Calculated properties

crystal	system	method	remark	surface stress component parallel to the 6.73 Å lattice vector (positive = tensile) [N/m]	tension-positive surface stress at right angles to the cell's 6.73 Å side [N/m]	magnitude of the surface shear stress along the 6.73 Å cell edge [N/m]
m-Hf0.5Zr0.5O2 (-111) slab in vacuum (P21/c, 5 cation layers)	alternating Hf and Zr planes, 1 HCl adsorbed per 44 Å² cell on each surface	r²SCAN+rVV10	not checked against measurements	2.63	2.27	0.53